First-principles data

According to r2SCAN, vacancy-assisted Ca migration in NiSi₂ in No. 225 (occupying the Si lattice site, associated with a missing Si atom) (remark: not checked against measurements) has a solute-vacancy binding energy (positive if they attract) of 1.31 eV.